Calculated properties

formula	symmetry	case	functional	remark	result	experiment
an O vacancy in amorphous In-Ga-Zn oxide (In:Ga:Zn = 3:1:2)	-	mean over sites, Fermi level at the conduction band minimum, against ½O2	DD-PBE0	a learned potential made the glass; not checked against measurements; some of its traps are shallow in r2SCAN, and may ionise in a larger cell	charged-state formation energy (q = 0) 3.31 eV	-
gaseous MoF6	-	name: molybdenum hexafluoride	ωB97M-V//ωB97X-D3(BJ)	-	F 2p contribution to the orbital from which the electron is removed in vertical ionisation 100 %; root-mean-square (RMS) radius of the orbital from which the electron is removed in vertical ionization 1.7 Å	-
Al3Zr	I4/mmm	(103) facet, outer planes as cut: Zr/Al/Al/Al at depths of 0.0/0.4/0.8/1.2 Å, axes: 4.0 × 4.0 × 17.3 Å	optB88-vdW//rev-vdW-DF2	not checked against measurements	workfunction 3.80 eV	Al3Zr (phase not stated): work function = 3.31 eV (1400 K, approximate)
gas-phase dissociation Sc(OMe) → Sc + OCH3	-	-	PBE0-D3(BJ)//ωB97X-D3(BJ)	not checked against measurements	ΔE_diss(0 K) 4.37 eV	-
2H-MoS2	-	Zn in an interstitial position (Zn(i))	DD-RSH-CAM	-	d_min(Zn–S), q = 0 2.46 Å	-
InGaZnO4 in the amorphous phase	-	O atom (neighbours Ga at 1.82 Å (which has 4 O), Zn at 1.91 Å (4 O), In at 2.27 Å (6 O); 1.47 Å from the defect) at an O vacancy (charge +2; the missing O was bonded to 1 In and 2 Ga; nearest metals Ga at 1.9 Å, Ga at 2.2 Å, In at 2.3 Å, Zn at 2.8 Å and Zn at 2.9 Å)	LAK on r2SCAN geometries	such values missed their lab check; a learned potential made the glass	nuclear quadrupole coupling constant C_Q of ¹⁷O 4.15 MHz; quadrupolar asymmetry 0.44	-
third transition state in the aqueous cleavage of the Si-Si bond of SiF2-Si on an edge of a ten-atom cage cut from silicon and capped with H, as on a (100) face (a cluster model of silicon) by OH⁻	-	3 further explicit waters, etchant at 1 mol/L, associative path; at this point: H transfer	ωB97M-V/SMD//B3LYP-D4	-	central Si atomic charge (IAO) 1.65 e; IAO-derived partial atomic charge on the Si being displaced -0.24 e	-
monoclinic HfO2	-	Ta in an interstitial position (Ta(i)), charge +2, spin 1/2, about C1 symmetry, nucleus: Hf with 7 O at 2.11 to 2.24 Å and 1 Ta at 2.76 Å, 2.76 Å from the atom with the most spin	HSE06	hardly checked against measurements for such a metal; the isotropic part lacks core polarization	principal component of A(¹⁷⁷Hf) with the smallest absolute value 35.0 MHz; hafnium-177 hyperfine interaction tensor eigenvalue with the middle absolute value 41.6 MHz; ¹⁷⁷Hf A-tensor eigenvalue of largest magnitude 67.5 MHz	-